DFT results

Ni2P in P-62m, r2SCAN structure
functional: r2SCAN + Boltzmann transport with a constant mean free path
remark: this method missed its lab check
Hall carrier concentration n$_H$ at 295 K (from the magnitude of the mean R$_H$): 3.67 ×10²² cm⁻³
μ$_H$/λ at 295 K (mean free path λ in nm): 1.41 cm²/Vs

WC in P-6m2, #187, vacancy-assisted cobalt migration, replacing carbon, with a carbon-site vacancy as its partner
functional: r2SCAN
remark: not checked against measurements
binding energy of the solute–vacancy pair (positive values mean binding): 1.01 eV

α-quartz SiO2 in P3221, interstitial H next to interstitial H, net spin 1 μB at charge -1 and 0 μB at charge -2
functional: HISS + one-dimensional multiphonon theory with HSE06 coupling
remark: one charge is never the lowest (negative U); the pair isn't bound at some charges; one vibration describes it poorly; the repulsion is overstated; depends on where the coupling is taken; such values missed their lab check badly, and real capture can be far faster
σ$_n$(T = 300 K) for direct multiphonon capture of an electron at a defect of charge -1: 2.5e-20 cm²

reaction SiN(CH3)2* + H* → HN(CH3)2* + Si* on Si-terminated C49-TiSi2(021) (axes a < c < b)
functional: harmonic transition-state theory on RPBE//rev-vdW-DF2
remark: the saddle is only one stage's, and another may be higher; DFT didn't follow the whole path
log10 k$_{fwd}$ (s⁻¹ per site, unit coverages) at 200 °C: -0.4
log10 k$_{fwd}$ (s⁻¹ per site, unit coverages) at 300 °C: 1.9
log10 k$_{fwd}$ (s⁻¹ per site, unit coverages) at 400 °C: 3.6
log10 of the reverse reaction rate per site in s⁻¹ at unit coverages and 300 °C: 7.3

formation of CH$_2$* and adsorbed atomic carbon from CH$_2$C* on silicon-terminated IrSi(011) in the b < a < c cell setting
functional: rev-vdW-DF2
remark: this method missed its lab check; the barrier may be too low, as DFT didn't follow the whole path
activation energy from the adsorbed reactant: 1.99 eV

CH$_3$CH$_2$C(O)CCHC(ads) on Mo(110)
functional: optB88-vdW//rev-vdW-DF2
remark: the same calculation in rev-vdW-DF2 missed its lab check
ΔE$_f$ (vs. CH$_4$(g), H$_2$O(g), H$_2$(g)): 3.86 eV

NF$_3$ adsorbed on freestanding monolayer h-BN, molecularly adsorbed at 0.74 per nm²
functional: r2SCAN+rVV10
deformation energy of the surface: 0.00 eV
E(adsorbate in adsorbed geometry) − E(relaxed free adsorbate): 0.00 eV
adsorbate-surface interaction energy relative to the deformed fragments: -0.20 eV
change in nonlocal dispersion energy on adsorption: -0.13 eV
zero-point energy change upon adsorption (ΔZPE): 0.01 eV
largest harmonic wavenumber of the adsorbed species: 1041 cm^-1

PdLaP in P6$_3$/mmc, #194, after r2SCAN structural relaxation
functional: r2SCAN + Boltzmann transport with a constant mean free path
remark: this method missed its lab check; the mean Hall coefficient's sign depends on the scattering that is assumed; the bands' parts of the mean Hall coefficient nearly cancel, so unequal scattering could change even its sign; so anisotropic that a polycrystal's value can lie far from the mean
ordinary Hall coefficient for B ∥ a and ω$_{cτ}$ ≪ 1 at 295 K (R$_H$ < 0 for electrons): -14.7 ×10⁻¹⁰ m³/C
initial slope dρ_H/dB of the ordinary Hall resistivity at 295 K for B ∥ c (negative if electron-like): -1.55 ×10⁻¹⁰ m³/C
low-field ordinary Hall constant at 295 K, averaged over field directions (positive if hole-like): -10.3 ×10⁻¹⁰ m³/C

Si$_{0.5}$Ge$_{0.5}$(100)-(2×1) surface, each dimer atom capped by one Cl, etch step Cl2(g) → 2 Cl (together on the site's own Si), with the surface's Ge-Si (the named bond) and Si-Cl parted (the first reaction of Cl2 near the Si-Ge back bond of (*Ge)(*Si)SiCl2; once the site has reacted with 1 Cl2), simulation cell with a 1.22 nm² cross-section parallel to the surface
functional: RPBE//r2SCAN+rVV10
remark: r2SCAN+rVV10 missed its lab check on barriers; a higher saddle may lie on the way; another bond may react more easily; includes the strain of a crowded layer; one random arrangement of the alloy
activation energy from the adsorbed state: 1.24 eV
energy of the TS referenced to the separated reactants: 1.38 eV
reverse activation energy: 2.02 eV
maximum energy climb along the reaction path, from any state to a later one: 1.38 eV

gas-phase dissociative ionization e⁻ + FeCp2 → FeCp⁺ + Cp + 2 e⁻
functional: r2SCAN-D4//ωB97X-D3(BJ)
remark: not checked against measurements
thermodynamic threshold (T = 0 K): 11.24 eV

Si$_2$N$_2$O in Cmc2$_1$, #36, iron incorporated on the silicon sublattice, charge -2, spin 2, about C1 symmetry, nucleus: Si with 1 O at 1.65 Å and 3 N at 1.65 to 1.75 Å, 3.06 Å from the atom with the most spin
functional: DD-PBE0 on HSE06 geometries
spin density integrated over the atom's Voronoi cell: 0.008 electrons

amorphous hydrogenated silicon carbonitride (a-SiCN:H) containing 39 at.% hydrogen (Si$_{36}$N$_{22}$C$_{28}$H$_{54}$ model), reaction Si-N + H2 → Si-H + H-N of one molecule with one Si-N bond, at one 1.77 Å bond picked as typical, with the attacked Si bonded to 1 N and 3 C, and the leaving N to 3 Si at angles of 113° and 119° to the bond, at the transition state
functional: r2SCAN+rVV10
remark: the glass is a bond-switching model; the highest of 2 saddles
net Bader charge of the silicon atom under attack: 2.78 e
QTAIM charge of the leaving N atom: -2.12 e
net Bader charge on the reacting molecule's attacking H: -0.58 e
q$_{Bader}$(transferred H): 0.41 e

gaseous Nb(NtBu), name: (tert-butylimido)niobium
functional: binary-encounter-Bethe (BEB) theory on Hartree-Fock orbitals with an ωB97M-V threshold
remark: not checked against measurements; Hartree-Fock's electronic state may differ from DFT's
Maxwell-averaged electron ionisation rate coefficient ⟨σv⟩ at T$_e$ = 2 eV: 2e-15 m³/s
Maxwell-averaged electron ionisation rate coefficient ⟨σv⟩ at T$_e$ = 3 eV: 9.2e-15 m³/s
Maxwell-averaged electron ionisation rate coefficient ⟨σv⟩ at T$_e$ = 5 eV: 4e-14 m³/s
Maxwell-averaged electron ionisation rate coefficient ⟨σv⟩ at T$_e$ = 10 eV: 1.6e-13 m³/s

amorphous Si3N4 with 4.3 NH2 and 4.3 NH per nm², butylsilane adsorbed, 1.16 nm² cell
functional: r2SCAN+rVV10
remark: one patch of a glass that a learned potential made; the slab has a lower form
shortest adsorbate–surface Si–N distance (Si of the adsorbate, N of the surface): 3.16 Å
net molecular charge in the adsorbed state (Bader partitioning): -0.03 e

V_O near the SiO$_2$/Si$_{0.75}$Ge$_{0.25}$(110) interface, Si$_{0.75}$Ge$_{0.25}$ strained to Si, site in the amorphous SiO$_2$ film, 5.5 Å off interface 2, CN = 2 (Si)
functional: r2SCAN
remark: one site in one model; one charge is only metastable; the same calculation in HSE06 missed its lab check
E(+1/0) − E$_V$, with E$_V$ of Si$_{0.75}$Ge$_{0.25}$: -2.00 eV

C in P6$_3$/mmc, #194, graphitic phase, under uniaxial tensile stress along [2-1-10]
functional: r2SCAN+rVV10
true tensile stress at 1% strain: 10.5 GPa
true tensile stress at 2.5% strain: 25.2 GPa
true tensile stress at 5% strain: 47.1 GPa
true tensile stress at 7.5% strain: 66.0 GPa
true tensile stress at 10% strain: 81.2 GPa
true tensile stress at 12.5% strain: 93.5 GPa

gas-phase reaction MoO2Br2 + SiF(OSiH3)3 → MoO2BrF + SiBr(OSiH3)3, second reactant: a molecular model of a fluoride; surface modeled: silica
functional: ωB97M-V//ωB97X-D3(BJ)
remark: not checked against measurements
298 K activation enthalpy for the singlet channel measured from the separated-reactant asymptote: 100.1 kJ mol⁻¹

hydroxylated α-Al2O3(0001), with 15.3 bridging OH per nm², C atom (in C10H24MoN3; bonded to N and 3 C; one of 2 alike) of the adsorbed product of the step O-H* + Mo(NtBu)2(NMe2)2 → O-Mo(NtBu)2(NMe2)* + HNMe2, coverage 0.73 per nm²
functional: r2SCAN ΔSCF on r2SCAN+rVV10 geometries
remark: not checked against measurements; the product may have lower forms
core-level C 1s binding-energy shift (relative to C bonded to N and 3 C in gaseous Mo(NtBu)2(NMe2)2): -0.49 eV
initial-state part of the C 1s shift (relative to C bonded to N and 3 C in gaseous Mo(NtBu)2(NMe2)2): 0.18 eV
final-state (screening) part of the C 1s shift (relative to C bonded to N and 3 C in gaseous Mo(NtBu)2(NMe2)2): -0.67 eV

Ag(110) surface
functional: RPBE
workfunction: 4.0 eV

elementary step SiCl$_2$N(CH$_3$)$_2$* → SiClN(CH$_3$)$_2$* + Cl* at the Ni/Si-terminated (111) surface of NiSi
functional: rev-vdW-DF2
d(Si–Cl) at the transition state for the bond being cleaved: 2.69 Å
imaginary frequency of the transition state (magnitude, rigid slab): 46 cm^-1
transition-state net Bader charge of the adsorbate: -0.70 e
ΔZPE‡ (forward): -0.01 eV

tetragonal (P42/nmc) ZrO2 with Ge on 6.25% of the cation sites and uncompensated vacancies on 1.56% of the O sites, stress-free, one quasi-random Zr30Ge2O63 cell
functional: HSE06
remark: not checked against measurements
pseudocubic lattice parameter, shortest axis: 5.073 Å
intermediate pseudocubic lattice parameter: 5.074 Å
largest pseudocubic lattice parameter: 5.205 Å

clean TiN(100), bis(ethylcyclopentadienyl)ruthenium adsorbed on a full inhibitor layer of CF3COOH (bound by CF3COOH → C2O2F3* + ½ H2; 5.6 per nm²), less one molecule per cell,, cell footprint 1.78 nm²
functional: r2SCAN+rVV10
remark: not checked against measurements
molecular E$_{ads}$, negative for exothermic adsorption: -0.68 eV

gas-phase dissociative ionization e⁻ + ZnMe(dmp) → Zn(dmp)⁺ + CH3 + 2 e⁻, dmp: 3-dimethylaminopropyl
functional: r2SCAN-D4//ωB97X-D3(BJ)
remark: not checked against measurements
thermodynamic threshold (T = 0 K): 8.69 eV

cubic InP in F-43m, #216, hydrogen interstitial, energetically preferred configuration in each charge state
functional: r2SCAN
remark: one charge would lose its carrier to a band
transition level (-/+) above E$_v$: 1.03 eV
pressure coefficient of ε(+1/-1) − E$_V$: -42 meV/GPa
linear pressure coefficient of E$_{CBM}$ − ε(+1/-1): 127 meV/GPa